bare monoclinic HfO2(001), surface Hf atom (bonded to 6 O and H; 1.0 Å below the adsorbate-free surface's top heavy atom) beside reacted SiH4 (split into SiH3 (on Hf and O) and H (on Hf)), coverage 0.95 per nm²; r2SCAN ΔSCF on r2SCAN+rVV10 geometries (remark: its lab check passed, but had no case like this; the surface is metastable, as it has a lower form; other products may be lower; less sure for a transition metal in a compound); hafnium 4f7/2 core-electron binding energy shift (ΔCEBE) from the same level in the substrate -0.21 eV; Hf 4f7/2 initial-state shift vs. the substrate line -0.30 eV; final-state relaxation term in BE(Hf 4f7/2) − BE(substrate Hf 4f7/2) 0.09 eV